| formula | case | theory | remark | result |
|---|---|---|---|---|
| SiH2Cl2 adsorbed on bare InAs(110) | coverage 0.64 per nm², intact | ωB97M-V//r2SCAN+rVV10 | the same calculation in r2SCAN+rVV10 missed its lab check; at best metastable, as a reacted form is lower in r2SCAN+rVV10 | Ead (negative values indicate attraction to the surface) -0.63 eV |
| Al(Me-amd)I2 adsorbed on Al/Cu-terminated η2-CuAl(001) (axes b < c < a) | Me-amd: N,N'-dimethylacetamidinate | r2SCAN+rVV10//rev-vdW-DF2 | the same calculation in rev-vdW-DF2 missed its lab check | adsorption energy, with more negative values meaning stronger binding -2.75 eV; formation energy (reference states: Al(s), CH₄(g), NH₃(g), HI(g), H₂(g)) -1.13 eV |
| SiCl4 adsorbed on Ru/Si-terminated CsCl-type RuSi(110) precovered with 2.1 tmm per nm² | 0.97 nm² cell, tmm: trimethylenemethane | rev-vdW-DF2 | this method missed its lab check on clean surfaces | adsorption energy, with more negative values meaning stronger binding -0.47 eV; change in adsorption energy relative to the clean surface (positive = weaker binding) -0.06 eV |
| CoCp(CO)2 adsorbed on Si(111), with one Cl on each top Si atom | coverage 0.87 per nm², intact | r2SCAN+rVV10 | not checked against measurements | Ead (negative values indicate attraction to the surface) -0.44 eV |